Simulation summary

SF6 adsorbed on bare TiN(100), coverage 0.86 per nm², reacted: split into SF2 (unbound) and 4 × F (on Ti), 4 S-F bonds opened by vdW-DF2 (remark: the same calculation in r2SCAN+rVV10 missed its lab check) -> energy of reactive adsorption from the gas phase, negative for exothermic adsorption -10.02 eV